First-principles data

At the DFT (r2SCAN) level, AgScMoO5 (P21/c) shows a formation energy of -2.23 eV per atom. According to DFT (r2SCAN), BaPoO3 (R3c, rhombohedral) has a formation energy of -1.97 eV per atom. According to r²SCAN+U, BaYNiO4 (Cmcm) has a formation energy of -2.65 eV per atom. According to DFT (r2SCAN), Ba2O(O2) (P63/mmc) has a formation energy of -2.16 eV per atom. According to r²SCAN+rVV10, Zn3PtO5 (Pmn21) has a formation energy of -1.35 eV per atom. According to DFT (r2SCAN), TiTa3C (P4/nmm, tetragonal) has a formation energy of -0.32 eV per atom. At the r²SCAN+rVV10 level, BiCu3O4 (Pbcm, orthorhombic) shows a formation energy of -0.81 eV per atom. At the DFT (r2SCAN) level, Y2Mg4C3Se (P21/m, monoclinic) shows a formation energy of -0.49 eV per atom. At the DFT (r2SCAN) level, Ti2VZn (P42/mmc, tetragonal) shows a formation energy of -0.10 eV per atom. According to r²SCAN+U, ludwigite Ni2MnO2(BO3) has a formation energy of -1.90 eV per atom. At the DFT (r2SCAN) level, Zr5TiN2 (C2, monoclinic) shows a formation energy of -1.02 eV per atom. At the hybrid DFT (HSE06) level, LuTa7O19 (P-6c2, hexagonal) shows a formation energy of -3.03 eV per atom. According to r²SCAN+rVV10, RuWO4N (P-1, triclinic) has a formation energy of -1.48 eV per atom. According to r²SCAN+U, CdSnMo2O6 (R3) has a formation energy of -1.79 eV per atom. According to DFT (r2SCAN), Ga2NbO5 (P21/m) has a formation energy of -2.11 eV per atom. According to r²SCAN+U, WTc2O6 (P42/mnm, tetragonal) has a formation energy of -1.84 eV per atom. At the DFT (r2SCAN) level, LuMgFe8B2 (P6/mmm) shows a formation energy of -0.10 eV per atom. According to r²SCAN+rVV10, Cu2Fe2WS5 (P-1) has a formation energy of -0.53 eV per atom. At the DFT (r2SCAN) level, Hf3MoN6 (Pna21, orthorhombic) shows a formation energy of -1.33 eV per atom. At the DFT (r2SCAN) level, BaPt2O5 (P-1, triclinic) shows a formation energy of -1.30 eV per atom. According to DFT (r2SCAN), Ba2MnAlN3 (P-1, triclinic) has a formation energy of -0.91 eV per atom. At the r²SCAN+U level, LaNiInRuO6 (P42) shows a formation energy of -2.06 eV per atom. At the r²SCAN+U level, ZnFeO2 (Fdd2) shows a formation energy of -1.52 eV per atom. According to DFT (r2SCAN), V2WB2C2 (P63/mmc, hexagonal) (no spin) has a formation energy of -0.47 eV per atom.